Calculated properties

Task: estimate the DD-PBE0 on HSE06 geometries result for the F-Y pair (F_O–Y_Zr) in monoclinic ZrO2 (charge -1, spin 1/2, on the O site with 3 Zr at a mean 2.09 Å, about C1 symmetry, nucleus: Zr with 7 O at 2.06 to 2.25 Å, 3.4 Å from the atom with the most spin) (remark: not checked against measurements).
Answer: quadrupole interaction constant eQV_zz/h for zirconium-91 -26.4 MHz

Task: estimate the HSE result for Ti on Hf's site next to Zr on Hf's site in monoclinic HfO2 in P21/c (charge +1, spin 1/2, about C1 symmetry, nucleus: Zr with 7 O at 2.03 to 2.24 Å, part of the defect, 2.24 Å from the atom with the most spin) (remark: not checked against measurements).
Answer: quadrupole interaction constant eQV_zz/h for zirconium-91 -36.5 MHz and EFG asymmetry parameter η 0.37

Task: estimate the r2SCAN on HSE06 geometries result for La on Hf's site next to Mg on Hf's site in HfZrO4 in Pc (polar orthorhombic phase, Hf and Zr in alternate (001) planes, charge 0, spin 1/2, about C1 symmetry, nucleus: Zr with 7 O at 2.04 to 2.30 Å, 2.1 Å from the atom with the most spin) (remark: a lower, rearranged state exists).
Answer: quadrupole interaction constant eQV_zz/h for zirconium-91 -50.9 MHz and spin density integrated over the atom's Voronoi cell -0.008 electrons

Q: What does HSE give for the F-vacancy pair (F_O–V_O) in zircon-type ZrSiO4 (charge -2, spin 1/2, about Cs symmetry, nucleus: Zr with 7 O at 2.23 to 2.79 Å and 1 Si at 2.52 Å, with the most spin) (remark: not checked against measurements)?
A: The quadrupole interaction constant eQV_zz/h for zirconium-91 is 14.4 MHz and the EFG asymmetry parameter η is 0.61.